Q: What does binary-encounter-Bethe (BEB) theory on G0W0 levels//ωB97X-D3(BJ) give for gaseous GeF(dmamp) (name: (1-dimethylamino-2-methyl-2-propoxo)fluorogermanium) (remark: this method missed its lab check)?
A: The maximum total EI cross section is 25.3 Å².

Q: What does binary-encounter-Bethe (BEB) theory on G0W0 levels//ωB97X-D3(BJ) give for gaseous RuO2 (name: ruthenium dioxide) (remark: not checked against measurements)?
A: The maximum total EI cross section is 8.67 Å² and the electron energy at the ionization cross section maximum is 88 eV.

Task: estimate the binary-encounter-Bethe (BEB) theory on G0W0 levels//ωB97X-D3(BJ) result for gaseous Ru(CO)4(NMe3) (name: tetracarbonyl(trimethylamine)ruthenium) (remark: not checked against measurements).
Answer: maximum total EI cross section 29.8 Å² and electron energy at the ionization cross section maximum 82 eV

Task: estimate the binary-encounter-Bethe (BEB) theory on G0W0 levels//ωB97X-D3(BJ) result for gaseous GeCl3(NCO) (name: trichloro(isocyanato)germane) (remark: this method missed its lab check).
Answer: maximum total EI cross section 16.7 Å²